| Crystal | System | Method | Principal ¹³C hyperfine coupling constant of smallest magnitude [MHz] | ¹³C hyperfine tensor eigenvalue with the second-largest absolute value [MHz] | ¹³C hyperfine tensor eigenvalue with the largest absolute value [MHz] | Core polarisation term of the ¹³C isotropic HFCC [MHz] |
|---|---|---|---|---|---|---|
| diamond (carbon) | vanadium on a lattice site, charge 0, spin 1/2, about D2d symmetry, nucleus: C with 3 C at 1.50 to 1.51 Å and 1 V at 1.81 Å, 1.81 Å from the atom with the most spin, mean of 4 alike | HSE | -16.3 | -16.4 | -18.2 | 4.47 |